Simulation summary

rock salt AlN with Zn on 16.7% of the cation sites and Ge on 16.7% of the cation sites, stress-free, one quasi-random Al32Zn8Ge8N48 cell by r2SCAN+rVV10 (remark: this method missed its lab check) → ΔE vs. wurtzite (B4) 490.0 meV per formula unit
layered hexagonal Zn0.67Mg0.33O, held flat, with Ga substituted on 8.33% of cation sites and 4.17% of cation sites left vacant for charge compensation, zero pressure, one Zn26Mg16Ga4O48 SQS by LDA (remark: not checked against measurements) → ΔE vs. wurtzite (B4) 8.5 meV per formula unit
zinc blende AlN co-doped with 16.7% B and 16.7% Lu on the cation sites, zero pressure, one Al32B8Lu8N48 SQS by HSE06 on r2SCAN+rVV10 geometries (remark: not checked against measurements) → ΔE vs. wurtzite (B4) 60.7 meV per formula unit
zinc blende ZnO co-doped with 4.17% Li and 4.17% Y on the cation sites, zero pressure, one Zn44Li2Y2O48 SQS by r²SCAN (remark: not checked against measurements) → ΔE vs. wurtzite (B4) 30.9 meV per formula unit
layered hexagonal Al0.75Sc0.25N (layers constrained to be planar) co-doped with 2.08% Be on the cation sublattice and 2.08% O on the anion sublattice, zero pressure, one Al35Sc12BeN47O SQS by r²SCAN (remark: not checked against measurements) → ΔE vs. wurtzite (B4) 127.6 meV per formula unit
magnesium and germanium co-doped GaN, rocksalt phase, at 25% and 25% of the cation sites, respectively, zero pressure, one Ga24Mg12Ge12N48 SQS by r²SCAN (remark: the same calculation in r2SCAN+rVV10 missed its lab check) → ΔE vs. wurtzite (B4) 607.6 meV per formula unit
layered hexagonal ZnO, held flat, with Y substituted on 4.17% of cation sites and 2.08% of cation sites left vacant for charge compensation, zero pressure, one Zn45Y2O48 SQS by PBEsol (remark: not checked against measurements) → ΔE vs. wurtzite (B4) 123.3 meV per formula unit
layered hexagonal (held flat) ZnO with Si on 2.08% of the cation sites and compensating vacancies on 2.08% of the cation sites, stress-free, one quasi-random Zn46SiO48 cell by LDA (remark: not checked against measurements) → ΔE vs. wurtzite (B4) 111.2 meV per formula unit
Ca-doped layered hexagonal ZnS (25% of cation sites, layers held flat), zero pressure, one Zn36Ca12S48 SQS by PBEsol (remark: not checked against measurements) → ΔE vs. wurtzite (B4) 191.1 meV per formula unit
layered hexagonal Zn0.67Mg0.33O, held flat, with Hf substituted on 4.17% of cation sites and 4.17% of cation sites left vacant for charge compensation, zero pressure, one Zn28Mg16Hf2O48 SQS by HSE06 on r2SCAN+rVV10 geometries (remark: not checked against measurements) → ΔE vs. wurtzite (B4) 28.7 meV per formula unit
indium and gadolinium co-doped AlN, rocksalt phase, at 8.33% and 8.33% of the cation sites, respectively, zero pressure, one Al40In4Gd4N48 SQS by r²SCAN (remark: the same calculation in r2SCAN+rVV10 missed its lab check) → ΔE vs. wurtzite (B4) 483.7 meV per formula unit
Ca-doped layered hexagonal ZnO (41.7% of cation sites, layers held flat), zero pressure, one Zn28Ca20O48 SQS by LDA (remark: not checked against measurements) → ΔE vs. wurtzite (B4) 27.5 meV per formula unit